Relaxed structures from a DFT study of In on Ga's site at the P core of the perfect 60° dislocation in GaP (F-43m)

They can include metastable forms and reference structures, such as a clean host or a free molecule. Learned potentials proposed many of the starting structures, and made any amorphous part.

The defect in the dipole's cell (Ga287InP288, charge -2), relaxed in r2SCAN:
576
Lattice="18.2202 -18.9769 -0.8794 21.7806 18.9769 0.4988 0 0 15.4207" pbc="T T T"
P 23.839 -0.404 -0.218
P 22.122 -3.561 0.006
Ga 17.62 -2.769 -0.011
Ga 24.339 -2.743 0.009
P 20.066 -6.721 0.147
Ga 22.284 -5.927 0.128
P 15.473 -3.613 0.07
P 19.845 -16.206 0.188
Ga 15.488 -15.424 0.24
Ga 22.127 -15.406 0.19
P 22.295 -13.034 0.218
Ga 17.857 -12.252 0.244
Ga 24.568 -12.27 0.236
P 17.902 -9.891 0.247
P 24.621 -9.874 0.215
Ga 20.118 -9.087 0.205
P 26.88 -6.633 0.192
Ga 15.634 -5.96 0.204
P 29.179 -3.277 0.164
P 15.644 -13.063 0.302
Ga 26.874 -9.052 0.254
Ga 29.138 -5.729 0.255
P 10.664 -0.648 0.267
Ga 13.519 -9.128 0.36
P 13.468 -6.798 0.362
Ga 11.187 -2.921 0.39
Ga 31.647 -2.616 0.447
P 11.324 -9.906 0.484
Ga 9.107 -6.133 0.591
P 38.913 -0.419 0.62
P 32.299 -0.312 0.648
Ga 34.588 0.403 0.626
P 6.884 -6.782 0.697
P 9.1 -3.843 0.708
Ga 4.974 -2.758 0.842
P 35.055 2.747 0.797
Ga 33.106 6.754 0.925
P 5.49 -0.439 1.033
Ga 7.812 0.26 1.041
Ga 1.18 0.424 1.004
Ga 30.881 3.793 0.969
P 30.883 6.097 1.032
P 8.33 2.592 1.104
Ga 28.665 9.879 1.131
P 28.718 3.034 1.19
In 10.865 3.268 1.25
P 10.876 5.884 1.214
Ga 26.49 6.824 1.231
P 13.141 9.109 1.235
P 26.454 9.148 1.235
P 24.334 5.948 1.322
Ga 13.135 6.692 1.286
P 19.874 9.078 1.335
Ga 15.397 9.89 1.304
Ga 22.091 9.884 1.313
P 22.146 12.247 1.337
P 15.459 12.276 1.303
Ga 17.728 13.039 1.347
Ga 24.358 13.07 1.303
P 15.628 2.727 1.418
Ga 17.843 3.542 1.447
Ga 24.476 3.591 1.382
P 17.695 5.914 1.365
Ga 19.914 6.711 1.365
P 17.929 15.404 1.398
P 24.528 15.425 1.375
Ga 20.21 16.216 1.412
P 13.865 -0.517 1.5
P 22.317 2.755 1.466
Ga 16.013 0.367 1.598
P 20.522 -0.42 1.685
P 27.156 -0.331 1.7
Ga 22.692 0.405 1.672
Ga 29.113 0.821 1.752
P 18.759 -3.573 1.938
Ga 20.947 -2.766 1.905
P 25.576 -3.5 1.98
Ga 14.35 -2.814 1.978
Ga 27.837 -2.624 2.018
Ga 18.775 -15.405 2.125
Ga 21.187 -12.242 2.147
P 21.241 -9.871 2.135
Ga 23.481 -9.082 2.134
P 16.744 -6.747 2.132
P 23.448 -6.702 2.071
Ga 18.933 -5.932 2.066
Ga 25.684 -5.878 2.097
P 16.535 -16.231 2.155
P 18.947 -13.041 2.165
Ga 14.582 -12.252 2.244
P 27.991 -9.886 2.209
Ga 16.802 -9.1 2.179
P 30.269 -6.602 2.214
P 14.608 -9.908 2.273
Ga 12.37 -6.035 2.306
Ga 32.561 -5.876 2.345
P 12.258 -3.715 2.293
Ga 10.222 -9.166 2.435
P 32.728 -3.497 2.385
Ga 35.073 -2.751 2.45
P 10.201 -6.858 2.491
P 35.612 -0.422 2.547
Ga 5.844 -5.968 2.649
Ga 37.879 0.4 2.555
Ga 31.337 0.65 2.616
P 5.933 -3.629 2.745
Ga 8.146 -2.973 2.677
Ga 34.071 3.618 2.747
P 34.163 5.954 2.831
P 2.21 -0.395 2.929
P 31.874 2.935 2.863
P 8.764 -0.705 2.992
Ga 4.493 0.413 2.967
P 4.977 2.756 3.006
Ga 29.79 6.829 2.985
P 29.769 9.142 3.036
Ga 7.313 3.479 3.051
Ga 27.655 3.779 3.13
P 7.462 5.879 3.052
P 27.588 6.094 3.146
Ga 9.742 6.667 3.131
Ga 12.01 9.945 3.145
P 14.305 5.892 3.236
P 16.522 9.082 3.24
P 23.184 9.093 3.235
Ga 25.375 9.922 3.176
P 25.41 12.263 3.215
P 12.251 2.568 3.31
P 25.576 2.8 3.316
Ga 14.446 3.5 3.326
P 21.037 5.923 3.298
Ga 16.545 6.7 3.279
Ga 23.232 6.734 3.252
Ga 18.762 9.869 3.261
P 18.828 12.239 3.273
Ga 21.067 13.044 3.273
P 21.265 15.407 3.332
Ga 23.508 16.244 3.318
Ga 12.655 0.209 3.354
P 19.005 2.75 3.4
Ga 21.195 3.559 3.379
P 17.193 -0.427 3.572
P 23.839 -0.404 3.637
Ga 19.368 0.394 3.575
Ga 25.991 0.465 3.582
Ga 17.62 -2.769 3.844
P 15.471 -3.611 3.926
P 22.122 -3.561 3.861
Ga 24.339 -2.742 3.864
P 19.84 -16.205 4.048
P 20.066 -6.721 4.002
Ga 22.284 -5.927 3.984
P 29.179 -3.277 4.02
Ga 15.488 -15.424 4.096
Ga 22.119 -15.406 4.055
P 22.294 -13.034 4.075
Ga 17.856 -12.252 4.1
Ga 24.568 -12.269 4.093
P 17.902 -9.89 4.102
P 24.621 -9.873 4.072
Ga 20.117 -9.087 4.06
Ga 26.872 -9.046 4.116
P 26.879 -6.63 4.05
Ga 15.633 -5.958 4.059
Ga 29.138 -5.729 4.111
P 10.664 -0.664 4.119
P 15.643 -13.063 4.157
Ga 13.518 -9.127 4.215
P 13.468 -6.797 4.217
Ga 11.185 -2.933 4.243
P 11.324 -9.905 4.339
Ga 31.647 -2.616 4.303
Ga 9.106 -6.136 4.446
P 38.912 -0.42 4.477
P 32.298 -0.312 4.503
Ga 34.588 0.403 4.482
P 6.882 -6.784 4.553
P 9.097 -3.848 4.564
Ga 4.985 -2.746 4.698
P 35.055 2.747 4.653
Ga 30.881 3.793 4.824
Ga 33.106 6.755 4.78
P 5.528 -0.427 4.889
Ga 7.876 0.299 4.897
Ga 1.179 0.424 4.862
P 30.883 6.097 4.887
P 8.489 2.634 4.96
P 28.718 3.034 5.044
Ga 28.664 9.877 4.987
Ga 10.924 3.322 5.122
P 10.881 5.781 5.068
Ga 13.128 6.666 5.141
Ga 26.49 6.823 5.086
P 13.133 9.091 5.091
P 26.453 9.147 5.091
Ga 24.476 3.59 5.237
P 17.697 5.916 5.221
P 24.334 5.948 5.177
Ga 19.916 6.713 5.22
P 19.876 9.08 5.19
Ga 15.391 9.88 5.159
Ga 22.093 9.886 5.169
P 22.148 12.249 5.192
P 15.455 12.269 5.159
Ga 17.726 13.036 5.202
Ga 24.362 13.074 5.158
P 24.537 15.429 5.23
P 15.646 2.729 5.287
P 22.317 2.755 5.321
Ga 17.856 3.545 5.31
P 17.927 15.402 5.254
Ga 20.209 16.215 5.269
P 13.879 -0.525 5.376
P 20.522 -0.42 5.54
Ga 16.024 0.368 5.458
Ga 22.692 0.405 5.527
P 27.156 -0.332 5.554
Ga 29.112 0.822 5.611
P 18.759 -3.573 5.793
P 25.575 -3.499 5.836
Ga 14.354 -2.823 5.841
Ga 20.948 -2.766 5.76
P 23.447 -6.702 5.927
Ga 18.933 -5.932 5.921
Ga 27.837 -2.624 5.873
P 16.533 -16.231 6.012
Ga 18.772 -15.405 5.983
P 18.947 -13.041 6.02
Ga 21.186 -12.241 6.003
P 21.24 -9.87 5.99
Ga 16.801 -9.099 6.034
Ga 23.481 -9.082 5.989
P 16.743 -6.746 5.987
Ga 25.683 -5.877 5.953
Ga 14.582 -12.251 6.099
P 14.607 -9.908 6.128
P 27.997 -9.906 6.055
P 30.268 -6.606 6.068
P 12.258 -3.717 6.148
Ga 12.37 -6.037 6.162
Ga 32.56 -5.879 6.2
P 32.727 -3.499 6.239
Ga 10.222 -9.166 6.29
P 10.201 -6.859 6.347
Ga 35.072 -2.752 6.305
P 35.611 -0.423 6.403
Ga 37.878 0.399 6.411
Ga 5.844 -5.966 6.504
Ga 8.147 -2.97 6.531
Ga 31.337 0.65 6.472
P 5.934 -3.627 6.601
Ga 34.07 3.618 6.602
P 31.873 2.936 6.718
P 34.163 5.954 6.686
P 2.219 -0.394 6.782
Ga 4.507 0.415 6.814
P 5.009 2.756 6.849
Ga 29.79 6.829 6.84
P 8.766 -0.703 6.853
Ga 7.362 3.478 6.884
P 7.465 5.877 6.905
P 29.769 9.142 6.892
Ga 27.656 3.779 6.985
P 27.588 6.094 7.001
Ga 9.751 6.637 6.976
Ga 12.009 9.939 6.998
Ga 25.375 9.923 7.032
P 12.178 2.613 7.076
P 14.304 5.89 7.093
Ga 16.545 6.698 7.134
Ga 23.233 6.735 7.107
P 16.521 9.079 7.096
P 23.185 9.093 7.09
Ga 18.762 9.868 7.116
P 18.828 12.238 7.128
P 25.411 12.264 7.071
Ga 21.067 13.044 7.128
Ga 12.624 0.24 7.181
P 25.577 2.801 7.17
Ga 14.416 3.499 7.165
Ga 21.2 3.56 7.236
P 21.038 5.923 7.153
P 21.267 15.407 7.187
Ga 23.512 16.245 7.172
P 19.012 2.749 7.259
P 17.197 -0.428 7.431
Ga 19.372 0.393 7.432
Ga 25.992 0.465 7.437
P 23.84 -0.404 7.492
P 22.123 -3.561 7.715
Ga 17.622 -2.769 7.7
Ga 24.339 -2.741 7.719
Ga 22.284 -5.926 7.838
P 15.474 -3.613 7.784
P 19.852 -16.205 7.898
Ga 22.138 -15.409 7.899
P 22.297 -13.035 7.928
Ga 24.57 -12.272 7.947
P 24.621 -9.875 7.925
Ga 20.116 -9.086 7.915
P 20.065 -6.721 7.857
P 26.881 -6.638 7.902
Ga 15.634 -5.961 7.916
P 29.179 -3.279 7.875
Ga 15.484 -15.423 7.951
P 15.642 -13.062 8.012
Ga 17.855 -12.251 7.954
P 17.902 -9.89 7.956
Ga 26.877 -9.059 7.964
Ga 29.138 -5.732 7.965
P 10.664 -0.662 7.978
Ga 13.518 -9.128 8.071
P 13.468 -6.797 8.073
Ga 11.189 -2.931 8.097
P 11.324 -9.906 8.195
Ga 31.646 -2.617 8.157
Ga 9.106 -6.133 8.301
P 38.915 -0.42 8.33
Ga 34.586 0.403 8.336
P 6.883 -6.782 8.408
P 9.098 -3.844 8.419
P 32.297 -0.313 8.358
P 35.053 2.747 8.508
Ga 4.985 -2.745 8.554
Ga 33.106 6.754 8.636
P 5.527 -0.426 8.745
Ga 1.185 0.424 8.713
Ga 30.881 3.793 8.679
P 30.883 6.097 8.743
Ga 7.874 0.3 8.756
P 8.488 2.635 8.818
Ga 28.665 9.879 8.842
P 28.718 3.034 8.9
Ga 10.912 3.326 8.948
P 10.879 5.782 8.925
Ga 26.49 6.824 8.942
P 13.133 9.089 8.946
P 26.454 9.148 8.946
P 24.335 5.948 9.032
Ga 13.127 6.665 8.997
P 19.875 9.079 9.045
Ga 15.391 9.879 9.014
Ga 22.092 9.885 9.024
P 22.148 12.248 9.047
P 15.455 12.268 9.014
Ga 24.361 13.074 9.013
P 15.629 2.728 9.129
Ga 24.479 3.591 9.093
P 17.696 5.914 9.076
Ga 19.915 6.712 9.075
Ga 17.726 13.036 9.057
P 17.928 15.401 9.108
P 24.537 15.43 9.086
Ga 20.21 16.215 9.123
P 13.868 -0.515 9.211
P 22.322 2.755 9.177
Ga 17.845 3.543 9.159
Ga 16.016 0.368 9.31
P 20.526 -0.421 9.396
P 27.156 -0.332 9.41
Ga 22.695 0.405 9.383
Ga 29.112 0.822 9.467
P 18.761 -3.574 9.648
Ga 20.95 -2.767 9.615
P 25.576 -3.5 9.689
Ga 14.35 -2.816 9.691
Ga 27.837 -2.624 9.728
Ga 18.773 -15.405 9.829
P 21.24 -9.87 9.844
Ga 23.481 -9.082 9.842
P 16.746 -6.75 9.841
P 23.447 -6.702 9.781
Ga 18.934 -5.934 9.777
Ga 25.683 -5.877 9.804
P 16.534 -16.231 9.863
P 18.947 -13.041 9.873
Ga 21.187 -12.241 9.854
P 27.996 -9.906 9.911
Ga 16.802 -9.102 9.889
P 30.268 -6.606 9.923
Ga 14.582 -12.251 9.955
P 14.607 -9.908 9.984
Ga 12.371 -6.036 10.017
P 12.258 -3.715 10.004
Ga 10.223 -9.166 10.145
Ga 32.56 -5.879 10.055
P 32.727 -3.499 10.094
P 10.202 -6.858 10.201
Ga 35.072 -2.752 10.159
P 35.612 -0.423 10.256
Ga 37.878 0.399 10.263
Ga 31.337 0.65 10.327
Ga 5.844 -5.966 10.359
Ga 8.147 -2.969 10.386
P 5.935 -3.627 10.457
Ga 34.07 3.618 10.458
P 34.163 5.954 10.542
P 2.218 -0.394 10.636
P 31.873 2.936 10.573
P 8.765 -0.702 10.712
Ga 4.505 0.415 10.669
P 5.008 2.756 10.705
Ga 7.361 3.479 10.74
Ga 29.79 6.829 10.696
P 29.77 9.142 10.747
Ga 27.656 3.779 10.841
P 7.464 5.878 10.762
Ga 9.75 6.638 10.833
P 12.175 2.612 10.895
P 14.303 5.889 10.948
P 27.588 6.094 10.857
P 23.185 9.093 10.945
Ga 12.009 9.939 10.853
Ga 25.375 9.923 10.887
P 25.411 12.264 10.926
Ga 12.621 0.238 11.024
P 25.577 2.8 11.027
Ga 14.414 3.497 11.014
P 21.038 5.923 11.008
Ga 16.545 6.697 10.99
Ga 23.232 6.735 10.962
P 16.52 9.079 10.951
Ga 18.761 9.868 10.972
P 18.827 12.238 10.983
Ga 21.067 13.044 10.983
P 21.267 15.407 11.041
Ga 23.512 16.245 11.027
P 19.012 2.748 11.105
Ga 21.2 3.56 11.087
P 17.196 -0.429 11.282
P 23.84 -0.405 11.348
Ga 19.371 0.392 11.284
Ga 25.993 0.465 11.293
P 15.476 -3.619 11.631
P 22.123 -3.561 11.571
Ga 17.622 -2.77 11.553
Ga 24.34 -2.743 11.574
P 19.841 -16.205 11.749
Ga 22.12 -15.406 11.745
P 20.066 -6.722 11.712
Ga 22.284 -5.927 11.694
P 29.179 -3.277 11.729
Ga 15.488 -15.424 11.805
P 22.294 -13.034 11.781
Ga 17.857 -12.253 11.809
Ga 24.568 -12.269 11.801
P 17.902 -9.891 11.812
P 24.62 -9.872 11.779
Ga 20.117 -9.087 11.77
Ga 26.873 -9.047 11.814
P 26.879 -6.63 11.754
Ga 15.636 -5.964 11.768
Ga 29.138 -5.729 11.819
P 10.665 -0.659 11.834
P 15.644 -13.063 11.867
Ga 13.518 -9.127 11.927
P 13.468 -6.797 11.929
Ga 11.189 -2.929 11.954
Ga 31.647 -2.616 12.012
P 11.324 -9.905 12.05
Ga 9.107 -6.135 12.155
P 38.911 -0.42 12.184
P 32.299 -0.312 12.213
Ga 34.588 0.403 12.191
P 6.883 -6.783 12.262
P 9.1 -3.845 12.273
Ga 4.985 -2.747 12.409
P 35.055 2.747 12.363
Ga 30.881 3.793 12.535
Ga 33.106 6.755 12.491
P 5.525 -0.427 12.599
Ga 7.87 0.301 12.615
Ga 1.178 0.424 12.565
P 30.883 6.097 12.598
P 8.485 2.635 12.676
Ga 28.665 9.878 12.697
P 28.718 3.034 12.756
Ga 10.919 3.323 12.775
P 10.88 5.782 12.782
Ga 26.49 6.824 12.797
P 13.133 9.09 12.801
P 26.454 9.147 12.801
Ga 24.476 3.59 12.948
P 17.696 5.914 12.931
P 24.334 5.948 12.887
Ga 13.127 6.666 12.853
Ga 19.915 6.712 12.93
P 19.876 9.079 12.9
Ga 15.391 9.88 12.869
Ga 22.092 9.885 12.879
P 22.148 12.248 12.902
P 15.455 12.269 12.869
Ga 17.726 13.036 12.912
Ga 24.361 13.074 12.868
P 24.536 15.429 12.94
P 13.879 -0.537 13.048
P 15.644 2.726 12.972
P 22.317 2.755 13.032
Ga 17.854 3.542 13.007
P 17.927 15.401 12.963
Ga 20.208 16.215 12.977
Ga 16.019 0.365 13.162
Ga 22.693 0.404 13.237
P 20.523 -0.421 13.251
P 27.156 -0.332 13.266
Ga 29.113 0.822 13.324
P 18.76 -3.573 13.504
P 25.576 -3.5 13.545
Ga 14.356 -2.829 13.539
Ga 20.948 -2.767 13.47
P 23.448 -6.702 13.637
Ga 18.934 -5.933 13.632
Ga 27.837 -2.624 13.584
P 16.535 -16.231 13.72
Ga 18.775 -15.405 13.688
P 18.947 -13.041 13.73
Ga 21.187 -12.242 13.71
P 21.241 -9.871 13.7
Ga 16.802 -9.1 13.745
Ga 23.481 -9.082 13.698
P 16.744 -6.748 13.698
Ga 25.684 -5.878 13.661
Ga 14.583 -12.252 13.809
P 14.608 -9.909 13.839
P 27.992 -9.887 13.757
P 30.269 -6.601 13.777
Ga 12.37 -6.034 13.873
Ga 32.561 -5.876 13.909
P 12.258 -3.713 13.861
P 32.728 -3.497 13.949
Ga 10.222 -9.165 14
Ga 35.073 -2.751 14.015
P 10.201 -6.858 14.057
P 35.612 -0.422 14.112
Ga 37.879 0.4 14.12
Ga 5.844 -5.967 14.213
Ga 8.148 -2.973 14.24
Ga 31.339 0.65 14.182
P 5.934 -3.629 14.311
Ga 34.072 3.618 14.312
P 31.874 2.935 14.428
P 34.163 5.954 14.396
P 2.209 -0.395 14.489
Ga 4.491 0.413 14.516
P 4.978 2.756 14.549
P 8.762 -0.707 14.567
Ga 7.313 3.481 14.573
P 7.461 5.88 14.615
Ga 29.79 6.829 14.551
P 29.769 9.142 14.602
P 12.241 2.569 14.665
Ga 27.655 3.78 14.696
P 27.588 6.095 14.712
Ga 9.743 6.667 14.677
Ga 12.01 9.946 14.706
Ga 25.375 9.922 14.742
P 14.303 5.89 14.804
Ga 16.544 6.697 14.844
Ga 23.232 6.734 14.817
P 16.521 9.08 14.806
P 23.184 9.092 14.8
Ga 18.762 9.868 14.826
P 18.827 12.238 14.838
P 25.41 12.263 14.781
Ga 21.066 13.043 14.838
Ga 12.633 0.21 14.856
P 25.576 2.8 14.881
Ga 14.436 3.497 14.855
Ga 21.195 3.559 14.944
P 21.037 5.922 14.863
P 21.265 15.407 14.896
Ga 23.508 16.244 14.881
P 19.006 2.749 14.964
P 17.193 -0.428 15.138
Ga 19.368 0.393 15.14
Ga 25.991 0.464 15.148
